Simulation summary

the gas-phase ligand exchange TiF4 + TiCl4 → TiClF3 + TiCl3F | CCSD(T)//ωB97X-D3(BJ) (remark: not checked against measurements; DFT didn't confirm the whole path; its basis overbinds saddles with such heavy atoms, so the barrier is probably too low) | transition-state enthalpy at 298 K (relative to the separated reactants, singlet path, step 1 of 2): -9.3 kJ/mol
gas-phase silylation reaction IrCl3 + SiH2Cl2 → Ir(SiHCl2)Cl2 + HCl | PBE0-D3(BJ)//ωB97X-D3(BJ) (remark: not checked against measurements; strong spin-orbit coupling is left out) | transition-state enthalpy at 298 K (relative to the separated reactants, triplet path, step 1 of 2): -99.9 kJ/mol
gas-phase silylation reaction IrCl(CO)3 + SiHCl3 → Ir(SiCl3)(CO)3 + HCl | PBE0-D3(BJ)//ωB97X-D3(BJ) (remark: not checked against measurements) | transition-state enthalpy at 298 K (relative to the separated reactants, singlet path, step 2 of 2): 31.5 kJ/mol